Computed values

[B3LYP-D4/C-PCM with no outer waters] aqueous [In(H2NSO3)(H2O)5]²⁺, octahedral, singlet, ligand bound by 1 amide N; ligand, in any protonation state: sulfamate: highest harmonic frequency = 3790 1/cm
[HSE06-D3//r2SCAN+rVV10] BF₃ on bare, buckled-dimer Si₀.₅Ge₀.₅(100) with p(2×2) periodicity, coverage 0.82 per nm², reacted: split into BF2 (on Ge) and F (on Si), 1 B-F bond opened (remark: the same calculation in r2SCAN+rVV10 missed its lab check; one random arrangement of the alloy; other products may be lower): adsorption energy of the reacted state relative to the gas-phase molecule (negative if exothermic) = -1.15 eV
[r2SCAN meta-GGA] isolated Ru atom dissolved in sp²-bonded a-BN, total cell charge +1, mean over cells of the lowest-energy site (remark: the glass is a bond-switching model): Bader partial charge of ruthenium = 0.64 e, net spin magnetization = 1 μB
[PBE0-D3(BJ)//ωB97X-D3(BJ)] splitting of a free MgHCl molecule into neutral MgCl and H fragments (remark: not checked against measurements): 0 K bond dissociation energy = 2.75 eV
[DFT (PBEsol)] Ni₂Si in Pnma, Ni randomly substituted for Si, concentration 9% on the silicon sublattice, 3.1 per 100 sites overall: typical nearest-neighbor distance d(Si–Si) = 3.10 Å, typical dNN(Si→Ni) = 2.28 Å, typical nearest-neighbor distance d(Ni–Ni) = 2.49 Å
[DFT (PBEsol)] strontium-doped ZrO₂ in the polar Pca2_1 phase, Sr on 3.12% of cation sites with compensating V_O on 1.56% of O sites, (001) film under -3% biaxial strain, one quasirandom Zr₃₁SrO₆₃ supercell, lowest of the unconstrained polarization-reversal paths found, 32 f.u. reversed (remark: not checked against measurements; the path passes a structure below both polar states): energy barrier for polarization reversal = 20.5 meV per formula unit
[PW6B95-D3(BJ)//ωB97X-D3(BJ)] gas-phase reaction Ru(C2H5)Cp(CO)2 + Si(OH)(NH2)3 → Ru(OSi(NH2)3)Cp(CO)2 + C2H6, second reactant: a molecular model of a silanol on nitride; surface modeled: silicon nitride (remark: not checked against measurements): activation enthalpy at 298 K relative to the separated reactants on the singlet surface = 196.5 kJ mol⁻¹
[PBEsol on r2SCAN+rVV10 geometries] vacuum-separated Hf₀.₅Zr₀.₅O₂ (001) slab containing 6 cation planes and constructed from the non-centrosymmetric orthorhombic structure (space group Pca2_1), polar direction c, Hf/Zr/Hf/Zr plane sequence, 1×2 slab cell, O²⁻ addition (positive face) and removal (negative face), 1 of each per 53 Å² cell (remark: not checked against measurements; it may have no barrier to the lower form; only metastable): surface energy σ (mean of both faces) = 1.83 J/m², total energy relative to the bulk m-phase (P21/c) = 559.3 meV per cation, vacuum level of the positively polarized surface relative to the negatively polarized surface = -0.60 eV
[PBEsol + non-self-consistent spin-orbit coupling on rescaled r2SCAN geometries] MoP in P-6m2, free-standing 0.84 nm thick (10-10) film, 6 atomic layers, unlike faces with the top one P-terminated, with 9.7 F atoms/nm² adsorbed in an ordered layer on the top face, 300 K, current along [0001] (remark: not checked against measurements): Sharvin conductance per unit width = 8.32 G₀/nm, ballistic conductance per unit area = 0.772 ×10¹⁵ S/m², ratio of ballistic conductance per cross-sectional area to that of the bulk = 1.02, conductivity normalised by its bulk value at the same constant τ = 0.561, G_bal/G_bal,clean along the same crystal direction = 0.963
[ωB97M-V//PBE0-D3(BJ)] the gas-phase reaction Hf(NHiPr)(NMe2)3 → Hf(NH2)(NMe2)3 + propene (remark: not checked against measurements): one-step enthalpy of the transition state relative to the reactants at 298 K = 287.6 kJ mol⁻¹, GTS − G_reactants at 298 K and 1 bar, single step = 288 kJ mol⁻¹, GTS − G_reactants at 500 K and 1 bar, single step = 289 kJ mol⁻¹, GTS − G_reactants at 700 K and 1 bar, single step = 290 kJ mol⁻¹
[r2SCAN+rVV10//rev-vdW-DF2] loss of one Cl atom from adsorbed SiCl₂(CH₃)₂ to the Ru(0001) surface, leaving SiCl(CH₃)₂* and Cl* (remark: not checked against measurements): ΔrE for separately adsorbed species = -1.82 eV
[DFT (PBEsol)] a 2-atom Mo cluster on bare ZrN(100), lowest form found, unreacted with the surface (remark: the same calculation in r2SCAN+rVV10 missed its lab check): Eb/n relative to isolated adatoms (positive = attractive) = 0.97 eV, detachment energy of one atom to an isolated adatom = 1.95 eV, formation energy per atom relative to the bulk metal = 2.52 eV, average binding energy per atom of the supported cluster, free-atom reference (positive = bound) = 4.60 eV
[B3LYP-D4/C-PCM] first intermediate in the aqueous cleavage of the In-O bond of In(OH)2(H2O)-OGa(OH)2(H2O) (a cluster model of an oxide of In, Ga, Zn or Sn, such as IGZO or ITO) by oxalic acid, 3 further explicit waters, etchant at 1 mol/L, a path on which the metal first binds the new group; at this point: with the bond whole and a new group other than water on the metal: interatomic distance r(In-O) for the bond to the departing group = 2.127 Å
[harmonic transition-state theory on r2SCAN+rVV10//rev-vdW-DF2] CHOH* dissociation into CH* and OH* on the Co/Si-terminated CoSi(100) surface (remark: the same calculation in rev-vdW-DF2 missed its lab check on barriers; the energy of spin polarization is rev-vdW-DF2's; the slab's lower magnetic state isn't used): common logarithm of the rate constant of the back reaction in s⁻¹ per site, at 300 °C and unit coverages = -4.1
[HSE06-D3(BJ)//r2SCAN+rVV10] amorphous HfO2 with 6.7 OH per nm², MoF6 adsorbed, 1.19 nm² cell (remark: not checked against measurements; includes a rearrangement of the surface; one patch of a glass that a learned potential made): adsorption energy of the intact molecule, negative when bound = -2.51 eV
[r2SCAN meta-GGA] ZnInGaO₄ in R3m, Ce dopant on a Ga site (CeGa): dNN(Ce–O) at q = +1 = 2.13 Å, Ce off-site displacement, q = +1 = 0.08 Å